Computed values

WAlB (space group Cmcm) by r2SCAN → density of states at the Fermi level with spin-orbit coupling 0.19 per eV per atom, cohesive energy including spin-orbit coupling 6.10 eV per atom
LaYbZn2 (space group Fm-3m) by r2SCAN → real part of the dielectric function at 633 nm -1.7, ε2 at 633 nm 19
La2Pd3Al2 (space group Cmcm) by r2SCAN → resistivity–mean free path product along the worst axis 31.5 ×10⁻¹⁶ Ω m²
TaFePd6 (space group P4/mmm) by r2SCAN → Fe-site μ_spin magnitude (incl. SOC) 3.58 μB
YPdPt2 (space group P4/mmm) by r2SCAN → bulk modulus B0 169 GPa
Pd8InAl2 (space group C2/m) by r2SCAN → intraband plasma frequency 5.36 eV, vF,rms 6.93 ×10⁵ m/s, ρλ 12.5 ×10⁻¹⁶ Ω m², minimum plasma frequency 5.00 eV, highest plasma frequency ωp in any direction 5.96 eV, resistivity scaling figure of merit ρλ for the best axis 10.1 ×10⁻¹⁶ Ω m²
BiMg2O2(PO4) (space group Cmcm) by r2SCAN → single-crystal elastic constant C11 193 GPa, single-crystal elastic constant C12 54.7 GPa, single-crystal elastic constant C13 56.6 GPa, single-crystal elastic constant C22 134 GPa, single-crystal elastic constant C23 41.8 GPa, single-crystal elastic constant C33 277 GPa
Ti4Zn5Al2 (space group P2/m) by r2SCAN → magnetic moment 0.0 μ_B/atom